- C-type yttria, substitutional Ge impurity at the Y site, Y site with O coordination number 6 and average bond distance 2.28 Å, supercell moment 1 μB for charge 0, 0 μB for charge -1: r²SCAN (remark: one charge is never the lowest (negative U); this method missed its lab check) (0/-1) level relative to the valence band maximum 2.40 eV, (0/-1) level's depth below the conduction band minimum 2.27 eV
- trigonal ditungsten carbide (W₂C) (space group No. 162), vacancy-mediated Sc diffusion, on the W sublattice, in a pair with one W vacancy: optB86b-vdW on r2SCAN geometries (remark: not checked against measurements) impurity–vacancy binding energy (positive if attractive) 0.06 eV